Calculated properties

Crystal	Space group	Case	Theory	Remark	Result	experiment
Mg3HgZn2S6	Cm	-	GGA-PBEsol	-	lattice constant a 14.58 Å; lattice constant b 3.947 Å; lattice constant c 9.448 Å; density 3.779 g/cm³; mean distance to the nearest neighbour 2.383 Å; β of the conventional cell 105.4 °	-
Sb<sub>2</sub>Se<sub>2</sub>Te	R-3m	uniaxial [11-20] strain of -2%	HSE06+D3	-	lattice constant a 4.086 Å; lattice constant c 29.93 Å; density 6.170 g/cm³; mean distance to the nearest neighbour 2.841 Å; shortest distance from Te to its first shell of neighbours 3.115 Å; longest distance from Te to its first shell of neighbours 3.124 Å	unstrained Sb2Se2Te (tetradymite type, R-3m): a = 4.115 Å
Mn-Fe-Co compound MnFeCo<sub>6</sub>	Cmmm	-	GGA-PBEsol	doubtful	lattice constant a 4.909 Å; lattice constant b 13.78 Å; lattice constant c 2.447 Å; density 9.317 g/cm³; mean distance to the nearest neighbour 2.440 Å	-
thallium gallium fluoride TlGaF<sub>6</sub>	R-3	+1.5% isotropic strain within the (0001) plane	HSE	-	lattice constant a 5.389 Å; lattice constant c 13.95 Å; density 5.511 g/cm³; mean distance to the nearest neighbour 1.932 Å; shortest distance from Tl to its first shell of neighbours 2.164 Å; longest distance from Tl to its first shell of neighbours 2.164 Å	-